CaLuRh2 (P4/mmm) / PET-OMat-S (machine-learned potential) (remark: without LO-TO splitting) / top optical phonon: 220 cm⁻¹
ordered InAsS0.5Te2.5 (R3m) / DFT (LDA) (remark: without LO-TO splitting) / top optical phonon: 224 cm⁻¹
Cd4BeTe5 (R3m), under uniaxial strain of +2% in the [0001] direction / DFT (PBEsol) (remark: without LO-TO splitting) / top optical phonon: 451 cm⁻¹
Sc2TaC2 (C2/c) / DFT (PBEsol) (remark: without LO-TO splitting) / top optical phonon: 698 cm⁻¹